DFT results

a 5-atom Mo cluster on TiN(111), with a full layer of O in the places of the next N, and H on one O in three, lowest form found, unreacted with the surface / RPBE (remark: the same calculation in r2SCAN+rVV10 missed its lab check; rests on an intact structure that is metastable against reacting with the surface; an idealized termination) / binding energy per atom relative to isolated adatoms (positive = bound): 1.89 eV / adatom detachment energy (one atom, final state an isolated adatom): 3.05 eV / formation energy per metal atom (reference: bulk metal): 2.60 eV / mean adsorption energy per atom relative to free atoms (positive = exothermic): 3.05 eV / fragmentation energy into adsorbed clusters of 3 and 2 atoms: 3.32 eV